DFT results

When Al1 Mn2 Mo1 in #225 is calculated with r2SCAN meta-GGA, the average volume of manganese atoms by Bader partitioning is 13.8 Å³, the average volume of molybdenum atoms by Bader partitioning is 18.4 Å³ and the average volume of aluminum atoms by Bader partitioning is 11.9 Å³.
When Au1 Na4 Pu3 S8 in #12 is calculated with r2SCAN meta-GGA, the average volume of sodium atoms by Bader partitioning is 9.6 Å³, the average volume of gold atoms by Bader partitioning is 21.6 Å³, the average volume of plutonium atoms by Bader partitioning is 19.9 Å³ and the average volume of sulfur atoms by Bader partitioning is 31.4 Å³.